orthorhombic lithium magnesium nitride, V_Mg^{0} center, 24 atoms per supercell by GGA-PBEsol => total magnetic moment per cell 1.982 μB, maximum local spin moment 0.262 μB
Ta2O5 [Cmmm], As substituting for O (site 3 of 3), 1 in 20 by r2SCAN+D3(BJ) => total magnetic moment per cell 1 μB, maximum local spin moment 0.380 μB
lithium barium hydride [Pm-3m], V_H^{0} center, 40 atoms per supercell by PBEsol+D3(BJ) => total magnetic moment per cell 0.999 μB, maximum local spin moment 0.026 μB
alpha-Si3N4 [P31c], B substituting for Si (site 2 of 2), 1 in 12 by WC (remark: doubtful) => total magnetic moment per cell 0.452 μB, maximum local spin moment 0.075 μB
molybdenum diselenide, molybdenum-site vanadium in a sheet, with 14.3% vanadium by LDA (remark: doubtful: the moment doesn't fit the electron count, so bands are partly filled on this k-mesh) => total magnetic moment per cell 0.556 μB, maximum local spin moment 0.277 μB
hexagonal-diamond germanium, Ge_i^{0} center, 48 atoms per supercell by vdW-DF-cx (remark: doubtful) => total magnetic moment per cell 0.000 μB
titanium dioxide-II, Ga_Ti center, with 25% gallium by GGA-PBE => total magnetic moment per cell 1 μB, maximum local spin moment 0.350 μB
rhombohedral iron(III) fluoride, O_F center, 1 out of 24 by LDA (remark: not the ground state; doubtful: the moment doesn't fit the electron count, so bands are partly filled on this k-mesh) => total magnetic moment per cell 38.84 μB, maximum local spin moment 4.325 μB
ordered In0.5Ga0.5S [R3m], V_In^{0} center, 28 atoms per supercell by PBE+D3(BJ) (remark: doubtful) => total magnetic moment per cell 0.259 μB, maximum local spin moment 0.070 μB
Hf3Ti3N4O6 [Amm2], Cl_O center (next to 4 Ti), with 8.33% chlorine by LDA (remark: doubtful) => total magnetic moment per cell 0.215 μB, maximum local spin moment 0.035 μB
lanthanum copper oxyselenide [P4/nmm], Ti_La center, 1 out of 8 by GGA-PBEsol => total magnetic moment per cell 1 μB, maximum local spin moment 0.668 μB
Cs2FI [P4/mbm], Te substituting for I, 1 in 8 by r²SCAN => total magnetic moment per cell 0.998 μB, maximum local spin moment 0.433 μB